Bi1 Cd1 F1 Hg1 in P-6m2, hexagonal was studied in PBE+D3(BJ), where its density of states N(E) averaged over approximately EF ± 0.2 eV equals 0.233 states/eV per atom and its average Fermi velocity equals 6.062 10⁵ m/s. Fe1 Pt3 in Cmmm, orthorhombic (+1.5% (001) biaxial strain) was studied in PBEsol, where its density of states N(E) averaged over approximately EF ± 0.2 eV equals 1.021 states/eV per atom, its spin polarization near the Fermi level equals -33.87 %, its largest local spin magnetic moment μ_spin equals 3.113 Bohr magnetons, its elastic strain energy equals 8.806 meV atom⁻¹ and its average in-plane stress (tensile positive) equals 6.585 GPa. When unstrained Fe1 Pt3 (Cu3Au type, Pm-3m) is measured, the ordered moment is 3.3 μB (for Fe, atomically ordered, neutron diffraction). Co3 Cu3 Nb1 Ta1 in P-6m2, hexagonal (+2.4% (11-20) biaxial strain) was studied in r2SCAN, where its density of states N(E) averaged over approximately EF ± 0.2 eV equals 0.754 states/eV per atom, its elastic strain energy equals 15.13 meV atom⁻¹ and its average in-plane stress (tensile positive) equals 8.115 GPa. Within LDA, As3 Hf1 Se1 Zr1 in P4mm, tetragonal (biaxially strained by +3% in the (110) plane, cell otherwise fixed) is found to have a density of states N(E) averaged over approximately EF ± 0.2 eV of 0.199 states/eV per atom, an elastic strain energy of 30.12 meV atom⁻¹ and an average in-plane stress (tensile positive) of 8.026 GPa.